| crystal | space group | case | functional | remark | E$_{form}$ [eV] |
|---|---|---|---|---|---|
| As$_{2}$HfTi$_{2}$Zr | I4mm | neutral arsenic-on-zirconium antisite defect (AsZr), 30-site supercell, all Δμ = 0 relative to the elemental phases | r2SCAN+SOC | doubtful: it includes the strain energy of another functional's geometry | 3.70 |
| In4Ga2PAs5 | Pm | neutral As vacancy (site 3 of 5), 24-atom cell, from the pure elements | SevenNet-0 (machine-learned potential) | - | 1.79 |
| rhombohedral Y2Fe17N3 | R-3m | neutral Fe vacancy (site 2 of 4), 44-atom cell, from the pure elements | r²SCAN | - | 2.01 |
| Ba$_{4}$O$_{12}$PbSn$_{3}$ | Im$\bar{3}$m | neutral lithium interstitial ($\mathrm{Li_{i}}$), 40-site supercell, all Δμ = 0 relative to the elemental phases | PBEsol | - | -0.50 |
| tetragonal palladous oxide | - | neutral fluorine interstitial ($\mathrm{F_{i}}$), O-rich environment, 32 atoms per supercell | r2SCAN+D3(BJ)-ATM | - | -0.03 |
| Pb5SSe3Te | I4mm | neutral H interstitial, 30-atom cell, from the pure elements | PET-MAD-S 1.6 (machine-learned potential) | - | 1.74 |
| Mo3Re2S7Te3 | Cm | neutral S vacancy (site 4 of 7), 30-atom cell, from the pure elements | r2SCAN+rVV10 | - | 2.42 |
| GaIn$_{3}$PSb$_{3}$ | P1 | neutral gallium-on-antimony antisite defect (GaSb) (next to 4 In), 32-site supercell, all Δμ = 0 relative to the elemental phases | r2SCAN+D3(BJ) | - | 1.55 |
| In$_{4}$Pd$_{3}$Pt | R3 | neutral palladium interstitial ($\mathrm{Pd_{i}}$), 32-site supercell, all Δμ = 0 relative to the elemental phases | vdW-DF | doubtful: it includes the strain energy of another functional's geometry | 3.31 |
| C$_{3}$Nb$_{2}$Ti | C2/m | neutral titanium-on-niobium antisite defect (TiNb) (site 2 of 3), 36-site supercell, all Δμ = 0 relative to the elemental phases | r2SCAN+SOC | doubtful: it includes the strain energy of another functional's geometry | -0.77 |
| Al$_{2}$AsIn$_{2}$N$_{3}$ | Pm | neutral aluminum-on-indium antisite defect (AlIn) (site 2 of 4), 32-site supercell, all Δμ = 0 relative to the elemental phases | r²SCAN | - | -1.98 |
| AgCa$_{5}$ | C2/m | neutral vacancy on the calcium sublattice (VCa) (12-fold site), Ca-rich environment, 36 atoms per supercell | optB88-vdW | doubtful: it includes the strain energy of another functional's geometry | 1.42 |
| Al$_{3}$Ca$_{2}$MgZn$_{4}$ | P$\bar{4}$m2 | neutral zinc-on-aluminum antisite defect (ZnAl) (5-fold site), 30-site supercell, all Δμ = 0 relative to the elemental phases | HSE06 | doubtful: it includes the strain energy of another functional's geometry | 0.10 |
| Cu$_{2}$GaY$_{2}$ | C2/m | neutral yttrium interstitial ($\mathrm{Y_{i}}$), 35-site supercell, all Δμ = 0 relative to the elemental phases | SOGGA | doubtful: it includes the strain energy of another functional's geometry | 2.35 |
| Pd$_{2}$Pt$_{9}$Zn | P4/mmm | neutral vacancy on the platinum sublattice (VPt) (site 3 of 4), 48-site supercell, all Δμ = 0 relative to the elemental phases | HSE06 | doubtful: it includes the strain energy of another functional's geometry | 1.44 |
| Zr2CoZn | P4/mmm | neutral Zn-on-Co antisite, 32-atom cell, from the pure elements | r²SCAN | - | 0.06 |
| InSc | P4/mmm | neutral vacancy on the scandium sublattice (VSc), Sc-rich environment, 32 atoms per supercell | PET-OMat-S (machine-learned potential) | - | 1.43 |
| Cd$_{4}$MgSe$_{2}$Te$_{3}$ | Cm | neutral vacancy on the cadmium sublattice (VCd) (next to 3 Se and 1 Te), 30-site supercell, all Δμ = 0 relative to the elemental phases | r2SCAN+rVV10 | doubtful: it includes the strain energy of another functional's geometry | 3.72 |
| Hf$_{2}$N$_{4}$NbZr | Pmm2 | neutral niobium-on-hafnium antisite defect (NbHf) (site 2 of 2), 32-site supercell, all Δμ = 0 relative to the elemental phases | HSE06 | doubtful: it includes the strain energy of another functional's geometry | 1.32 |
| Ga$_{4}$Ni$_{3}$Y$_{2}$Zn | P$\bar{4}$m2 | neutral zinc-on-nickel antisite defect (ZnNi) (4-fold site), 30-site supercell, all Δμ = 0 relative to the elemental phases | PBEsol | - | 0.01 |
| RhZnSn | F-43m | neutral Rh-on-Zn antisite, 24-atom cell, from the pure elements | PBEsol | - | 0.65 |
| dhcp aluminium | - | neutral vacancy (VAl) (site 2 of 2), 36-site supercell, all Δμ = 0 relative to the elemental phases | PBEsol | - | 0.82 |
| MoNi$_{3}$ | Pm$\bar{3}$n | neutral vacancy on the nickel sublattice (VNi), Ni-rich environment, 32 atoms per supercell | rev-vdW-DF2 | doubtful: it includes the strain energy of another functional's geometry | 1.46 |
| ScAlN2 | P2/m | neutral Al vacancy (site 1 of 2), 48-atom cell, from the pure elements | PBEsol | - | 7.36 |
| AlGa$_{2}$Y$_{6}$ | P$\bar{6}$2m | neutral vacancy on the yttrium sublattice (VY) (11-fold site), 27-site supercell, all Δμ = 0 relative to the elemental phases | r²SCAN | - | 1.95 |
| In2Ga4N5As | P3 | neutral Ga vacancy (4-fold site), 36-atom cell, from the pure elements | MACE-MPA-0 (machine-learned potential) | - | 4.44 |
| MoS$_{2}$TaTe$_{2}$ | Pm | neutral hydrogen interstitial ($\mathrm{H_{i}}$), 24-site supercell, all Δμ = 0 relative to the elemental phases | OFR2 | doubtful: it includes the strain energy of another functional's geometry | -0.35 |
| Ba$_{6}$RhSb$_{2}$ | P31m | neutral vacancy on the barium sublattice (VBa) (12-fold site), 27-site supercell, all Δμ = 0 relative to the elemental phases | PBEsol | - | 0.58 |
| Hf$_{5}$NiSb$_{3}$ | P6$_{3}$/mcm | neutral nitrogen interstitial ($\mathrm{N_{i}}$), 36-site supercell, all Δμ = 0 relative to the elemental phases | HSE06 | doubtful: it includes the strain energy of another functional's geometry | -1.63 |
| AlAu$_{3}$Ba$_{4}$ | Pmm2 | neutral vacancy on the barium sublattice (VBa) (site 3 of 4), 32-site supercell, all Δμ = 0 relative to the elemental phases | MACE-MPA-0 (machine-learned potential) | - | 1.43 |
| AlCNb | P4/nmm | neutral vacancy on the aluminum sublattice (VAl), 48-site supercell, all Δμ = 0 relative to the elemental phases | HSE06 | doubtful: it includes the strain energy of another functional's geometry | 0.39 |
| Ni$_{2}$PtSi$_{3}$ | R3m | neutral silicon-on-platinum antisite defect (SiPt), 24-site supercell, all Δμ = 0 relative to the elemental phases | HSE06 | doubtful: it includes the strain energy of another functional's geometry | 0.55 |